Formula  Space group  System  Theory  Calculated bandgap [eV]  measured
SrMg₂Ag  -  (001) film, ~13 Å thick, outermost Mg replaced by Cd  hybrid DFT (HSE06)  0.00  -
ordered InP₀.₄As₀.₂Sb₀.₄  Imm2  (100) facet, 8.7 Å thick film  hybrid DFT (HSE06)  1.57  -
Ti₄AgZn  P4/mmm  -  r2SCAN+SOC  0.00  -
copper indium sulfide  Pnma  (010) facet, 9.5 Å thick film  hybrid DFT (HSE06)  1.43  bulk CuInS2 (chalcopyrite): band gap 1.5 eV (direct, rounded value)